DFT results

Task: estimate the r2SCAN+rVV10 result for the reaction OH* → O* + H* (decomposition of an adsorbed fragment; the group's H moves to a surface N atom that is three or more bonds from its site, and its O atom bonds to a surface In atom that is two bonds from its site) at two bonded surface atoms (In-OH and N-H) on otherwise clean InN(10-10) (1.61 nm² cell).
Answer: Bader charge of reacting In (TS) 1.44 e, Bader charge of reacting N (TS) -1.48 e, Bader charge of reacting O (TS) -1.19 e and Bader charge of reacting H (TS) 0.53 e

Q: What does r2SCAN on r2SCAN+rVV10 geometries give for an F atom (in F5W; bonded to W; F-W 1.86 Å) of reacted WF6 (split into F5W (on Ge and Si) and F (on Si)) on uncovered (100) face of Si0.5Ge0.5, reconstructed into asymmetric dimers with primitive (2×2) periodicity (coverage 0.82 per nm²) (remark: one random arrangement of the alloy; other products may be lower)?
A: The Bader charge on F in the ground state is -0.57 e.

Q: What does r2SCAN give for an O atom (bonded to 2 In and 1 Ga; 3.70 Å from the defect) at an O vacancy (charge +2; the missing O was bonded to 3 In and 1 Ga; nearest metals In at 2.4 Å, In at 2.5 Å, Ga at 2.7 Å, In at 2.7 Å and Ga at 3.2 Å) in non-crystalline In-Ga oxide of metal composition In:Ga = 1:1 (remark: not checked against measurements; a learned potential made the glass; the structure isn't a minimum in HSE06; without the cell's charged background, about 0.2 eV higher per unit of positive charge; with the core hole its sign may differ)?
A: The ΔEB(O 1s, initial state) with respect to the pristine-film O average is -0.29 eV and the initial-state O 1s core-level shift (CLS) from the same atom's binding energy in the pristine structure is 0.21 eV.

Task: estimate the rev-vdW-DF2 result for the band of the symmetric Ru-N stretch of N bonded to two C and two Ru (mixed with the motion of the slab's own bonds; one mode per cell) at the reacting site after the step SiMe3* → SiMe2* + Me* (earlier: SiMe3(NMe2) dissociates at its bond to NMe2) on adsorbate-free Ru(0001) (1.0 nm² cell) (remark: such values missed their lab check in r2SCAN+rVV10; the product may have lower forms).
Answer: wave number (harmonic) 304 cm^-1